According to LDA, a freestanding sheet of HfS2 has a mean 2D Young's modulus of 83.72 N/m.
At the PET-OMat-S (machine-learned potential) level, a freestanding sheet of YTeCl shows a mean 2D Young's modulus of 31.89 N/m.
According to GFN1-xTB (tight binding), a freestanding sheet of AlB3N2P2 has a mean 2D Young's modulus of 135.6 N/m.
According to PET-OMAD-S (machine-learned potential), a sheet of PtO2 has a mean 2D Young's modulus of 129.8 N/m.
At the LDA level, a freestanding sheet of TlF shows a mean 2D Young's modulus of 25.84 N/m.
At the r2SCAN level, a freestanding sheet of NpTeO5 shows a mean 2D Young's modulus of 61.98 N/m and a maximum local spin moment of 0.782 Bohr magnetons.
At the PET-OMat-S (machine-learned potential) level, a freestanding sheet of ZrO2 shows a mean 2D Young's modulus of 146.2 N/m.
According to PET-MAD-S 1.6 (machine-learned potential), a freestanding sheet of TaSSe has a mean 2D Young's modulus of 77.21 N/m.
According to Stillinger-Weber (force field), a freestanding sheet of WSeTe has a mean 2D Young's modulus of 102.2 N/m.